Computed values

compound  space group  case  theory  remark  result
methylated amorphous SiO2 as a model for SiOCH, with 2.8 Si–CH3 nm⁻² and 1.4 OH nm⁻²  -  reaction O-H* + SiH3Cl → O-SiH3* + HCl, supercell area 1.45 nm², p_gas = 10 Pa  transition-state theory on optB88-vdW//r2SCAN+rVV10  not checked against measurements; one patch of a glass that a learned potential made; the slab may have a lower form  Arrhenius activation energy of desorption of the gaseous product (250 °C) 0.19 eV; log10 of the rate constant of desorption of the gaseous product in s⁻¹ (250 °C) 12.8
wurtzite ZnO  P63mc  Y on Zn's site, charge +1, no free-carrier scattering, 1e20 defects/cm³  HSE06 (partly with r2SCAN force constants) + T-matrix and Boltzmann transport  the same calculation in r2SCAN missed its lab check on dopants that give free carriers  mean phonon-defect scattering rate from the mass change alone (1.5 THz) 0.13 ns⁻¹; mean phonon-defect scattering rate from the mass change alone (2 THz) 0.53 ns⁻¹; mean phonon-defect scattering rate from the mass change alone (3 THz) 7.7 ns⁻¹; mean phonon-defect scattering rate from the mass change alone (4 THz) 7.3 ns⁻¹
Si0.5Ge0.5(100)-(2×1), with one H on each dimer atom, after replacing 3.3 H per nm² by I  -  removal of one surface atom as GeI(g), 1.23 nm² cell  r2SCAN+rVV10  not checked against measurements; an upper bound; one random arrangement of the alloy  removal energy (at the easiest site found, with any ligands taken from the surface) 5.37 eV
amorphous In-Ga-Zn oxide (In:Ga:Zn = 2:1:1)  -  O atom (bonded to 2 In and 1 Ga; 2.98 Å from the defect) at an O vacancy holding one H (charge -1; as H on metal; the missing O was bonded to 3 In and 1 Zn; nearest metals Zn at 1.8 Å, In at 2.2 Å, In at 2.7 Å, In at 2.8 Å and In at 3.4 Å)  HSE06 on r2SCAN geometries  such values missed their lab check; a learned potential made the glass; it may ionize in a larger cell; metals trap two of the electrons, and in HSE06 such forms are almost never as stable as charge +1  quadrupole coupling C_Q of ¹⁷O 5.11 MHz
diffusion of the Al self-interstitial along the Σ5 (210)[001] symmetric tilt grain boundary in CsCl-type NiAl  -  -  PBEsol  not checked against measurements; the defect's lowest form includes an antisite, and might come apart  segregation energy from the same defect in bulk NiAl (negative if bound) -3.84 eV
amorphous InGaZnO4 (cooled at 270 K/ps)  -  In atom (bonded to 5 O; 2.80 Å from the defect) at an O vacancy (charge 0; the missing O was bonded to 2 In, 1 Ga and 1 Zn; nearest metals Ga at 1.5 Å, Zn at 2.2 Å, In at 2.3 Å, In at 2.8 Å and Ga at 3.3 Å)  r2SCAN  such values missed their lab check, which had only other elements; a learned potential made the glass; the sign means little, as η is near 1  quadrupole coupling C_Q of ¹¹⁵In -291 MHz; field-gradient asymmetry η 0.92
CdS  P63mc  I1 stacking fault on (0001), repeated every 51 Å  r2SCAN  not checked against measurements  calculated band gap without the fault 1.640 eV
regular Al-O bond near the interface of amorphous Al2O3 on cubic bixbyite (Ia3̄) In2O3(001)  -  2.0 Å into the amorphous Al2O3 from interface 2, total charge 0, reaction: Al-O + H2 → Al-H + H-O  HSE06  one path at one site in one model; may include a change elsewhere in the stack; not checked against measurements  forward barrier 0.32 eV; reverse barrier 0.61 eV; reaction energy (final less initial state) -0.28 eV